compound & space group & system & theory & calculated bandgap [eV] & lab value \\
\hline
In3 S1 Sc4 & Cmmm & - & DFT (r2SCAN) & 0.0 & - \\
Ga4 S3 Te1 & Pm & strained +3.38% in shear between [100] and [010] & LC-ωPBE & 6.6 & - \\
Ag3 Se4 Te1 & Cmmm & uniaxial strain ∥ [001]: +0.5% & DFT (PBEsol) & 0.0 & - \\
Cl1 P1 Se1 & P2$_{1}$/m & - & HSEsol & 1.0 & - \\
Sc2 Si1 Te5 Y3 & C2/m & biaxial ε$_{∥}$ = +0.8%, (010) plane & r2SCAN+D3(BJ) & 0.0 & - \\
Al3 Rh2 Ru1 & P$\bar{3}$m1 & - & hybrid DFT (HSE06) & 0.0 & - \\
layered LiNbO$_{2}$ & - & uniaxial strain ∥ [1$\bar{1}$00]: -1.5% & DFT (r2SCAN) & 1.7 & - \\
CsCl-type MgO & - & - & hybrid DFT (HSE06) & 4.2 & MgO (Fm-3m): band gap = 8.0 eV (probably optical gap) \\
C1 F1 I3 & Pnma & P = 4.5 GPa & SCAN+rVV10 & 1.8 & - \\
Br1 N1 Ti1 & R$\bar{3}$m & - & HSE06+D3(BJ) & 1.4 & - \\
HgSb2SeSCl2 & Cm & - & GW (G0W0@HSE06) & 2.3 & - \\
CoNi2Sb8 & P-1 & - & hybrid DFT (HSE06) & 0.0 & - \\
C1 Cl3 F3 Si1 & C2/m & - & HSE06+D3(BJ) & 7.7 & - \\
C$_{2}$HCl$_{5}$ & Pnma & P = 1.5 GPa & r2SCAN+D3(BJ) & 4.7 & - \\
Cl4 Cs2 I2 Sn1 & I4/mmm & - & DD-r2SCANH & 3.5 & - \\
chalcopyrite ZnSnP$_{2}$ & I$\bar{4}$2d & - & hybrid DFT (HSE06) & 1.7 & band gap = 1.45 eV (chalcopyrite) \\